[r2SCAN meta-GGA] Pd2SiY2 (space group C2/m): electronic density of states near the Fermi level (within about 0.4 eV) = 0.588 states/eV per atom
[WC] ZrTiPt2Pd4 (space group P4/mmm) (remark: doubtful: the average over energy may be far from the value at the Fermi level itself, and can even change the other way): electronic density of states near the Fermi level (within about 0.4 eV) = 0.565 states/eV per atom
[HSE06 hybrid DFT] Sc6Se5Zn (space group C2/m), neutral missing scandium atom (site 2 of 2), supercell of 36 atoms: electronic density of states near the Fermi level (within about 0.4 eV) = 0.298 states/eV per atom
[HSE06 hybrid DFT] Al3N2Y9 (space group P-3m1), neutral nitrogen self-interstitial, supercell of 28 atoms: electronic density of states near the Fermi level (within about 0.4 eV) = 0.474 states/eV per atom
[HSE12s] ordered ScTe0.5S0.5 (space group P63/mmc), neutral missing scandium atom, supercell of 32 atoms: electronic density of states near the Fermi level (within about 0.4 eV) = 0.329 states/eV per atom
[r2SCAN+rVV10] Al5Co2 (space group P63/mmc), iron-for-cobalt substitution (6-fold site), 1-in-8 replacement: electronic density of states near the Fermi level (within about 0.4 eV) = 0.356 states/eV per atom
[DFT-LDA] Ge2LaRu2Sr (space group P4mm), neutral antisite ruthenium on the lanthanum sublattice, supercell of 24 atoms: electronic density of states near the Fermi level (within about 0.4 eV) = 0.783 states/eV per atom
[HSE06 hybrid DFT] AgCu5 (space group P4/mmm): electronic density of states near the Fermi level (within about 0.4 eV) = 0.230 states/eV per atom
[HISS] PtPd3Bi8 (space group R-3), neutral Bi interstitial, 24-atom cell (remark: doubtful: the cells may differ in a second way, such as a distortion that only some of them made, so their differences needn't come from the stated change): electronic density of states near the Fermi level (within about 0.4 eV) = 0.393 states/eV per atom
[r2SCAN meta-GGA] AsSe3Ti3 (space group P63/m): electronic density of states near the Fermi level (within about 0.4 eV) = 0.667 states/eV per atom
[DFT (PBEsol)] Mg2LaCo9 (space group C2/m), neutral La-on-Mg antisite, 36-atom cell: electronic density of states near the Fermi level (within about 0.4 eV) = 1.260 states/eV per atom, spin polarization around the Fermi energy = -61.47 %, net spin magnetisation per cell = 35.5 μB, largest on-site spin moment = 1.478 μB
[r2SCAN meta-GGA] AgNi5Te8 (space group I-4m2), neutral missing nickel atom (6-fold site), supercell of 28 atoms: electronic density of states near the Fermi level (within about 0.4 eV) = 0.631 states/eV per atom